{"compound": "feldspar-type SrGa2Si2O8", "system": "substitutional magnesium on the gallium site (MgGa), 8f (0.13, 0.07, 0.88), growth conditions giving the lowest defect formation energy", "method": "r2SCAN with HSE06 band edges", "remark": "further charges may be stable", "formation energy with the Fermi level at midgap [eV]": 0.99}
{"compound": "Rb4IrO5", "space_group": "I4", "method": "r²SCAN", "EFG Vzz (Ir) [×10²¹ V/m²]": 59.3, "EFG asymmetry parameter η at the Ir site": 0.00}
{"compound": "Tl3Ce3VSe8", "space_group": "R-3m", "method": "r2SCAN+rVV10", "mean atoms-in-molecules (AIM) basin volume for Tl [Å^3]": 31.8, "mean atoms-in-molecules (AIM) basin volume for Ce [Å^3]": 20.6, "mean atoms-in-molecules (AIM) basin volume for V [Å^3]": 11.6, "mean atoms-in-molecules (AIM) basin volume for Se [Å^3]": 34.6}
{"compound": "rhombohedral LaAlO3", "space_group": "R-3c", "system": "Al vacancy", "method": "r²SCAN", "metastable (0/-1) thermodynamic transition level above the valence band edge [eV]": 0.36, "metastable (-1/-2) thermodynamic transition level above the valence band edge [eV]": 0.23, "metastable (-2/-3) thermodynamic transition level above the valence band edge [eV]": 0.35}
{"compound": "amorphous Si2N2O", "system": "holes trapped by the film itself", "method": "HSE", "remark": "this method failed its lab check in oxides; a learned potential made the glass; often metastable", "CTL standard deviation across sites, (+2/0), relative to E_VBM [eV]": 0.43}
{"compound": "Ti4AuSiN2", "space_group": "P-6m2", "system": "Mössbauer signal from 197Au nuclei", "method": "r²SCAN", "quadrupole splitting (QS) at the Au site [mm/s]": -3.32, "EFG Vzz (Au) [×10²¹ V/m²]": -31.3, "EFG asymmetry parameter η at the Au site": 0.00}
{"compound": "K6AuI5", "space_group": "C2/m", "system": "Mössbauer signal from 197Au nuclei", "method": "r2SCAN+rVV10", "quadrupole splitting (QS) at the Au site [mm/s]": 0.02, "EFG Vzz (Au) [×10²¹ V/m²]": 0.127, "EFG asymmetry parameter η at the Au site": 0.97}
{"compound": "Ti2IrPdCu2Al2", "space_group": "P-4m2", "method": "r²SCAN", "EFG Vzz (Ir) [×10²¹ V/m²]": 2.22, "EFG asymmetry parameter η at the Ir site": 0.00}